Simulation summary

Within r2SCAN, the 197Au Mössbauer spectrum of NiAuAl2 in P4/mmm is found to have a quadrupole splitting (QS) at the Au site of -0.04 mm/s, a V_zz(Au) of -0.38 ×10²¹ V/m² and an EFG asymmetry parameter η at the Au site of 0.00.

The 193Ir Mössbauer spectrum of Co3Ir in Pmmn was studied in r2SCAN, where its quadrupole splitting (QS) at the Ir site equals 0.13 mm/s, its V_zz(Ir) equals 0.74 ×10²¹ V/m² and its EFG asymmetry parameter η at the Ir site equals 0.90.

The 197Au Mössbauer spectrum of CsGdAuTe3 in Cmcm was studied in r2SCAN+rVV10, where its quadrupole splitting (QS) at the Au site equals -1.03 mm/s, its V_zz(Au) equals -9.02 ×10²¹ V/m² and its EFG asymmetry parameter η at the Au site equals 0.67.

The 197Au Mössbauer spectrum of Ba4Ag3Au in Pm was studied in r2SCAN, where its quadrupole splitting (QS) at the Au site equals 1.45 mm/s, its V_zz(Au) equals 13.3 ×10²¹ V/m² and its EFG asymmetry parameter η at the Au site equals 0.43.